We ran rev-vdW-DF2 on the band of the wag of SiH2 bonded to Ge and Si (one mode per cell) at the reacting site after the step Si2H6(g) → Si2H5* + H* (at neighbouring atoms of two dimers in one row (bare Si and bare Ge)) on clean Si(001)-(2×1) surface (2.4 nm² surface cell) (remark: not checked against measurements; the product may have lower forms) and found that its infrared intensity (per cell, field normal to the surface) is 20 km/mol. When the band of the antisymmetric C-H stretch of CH3 bonded to N (the lower in wavenumber of 2 such; 2 modes per cell) at the reacting site after the step O-H* + SiMe2(NMe2)2 → O-SiMe2(NMe2)* + HNMe2 on hydroxylated α-cristobalite SiO₂(101) (single silanols, 4.9 OH/nm²) (1.6 nm² surface cell) is calculated with PBEsol (remark: not checked against measurements; the product may have lower forms), the infrared intensity (per cell, field normal to the surface) is 8.3 km/mol.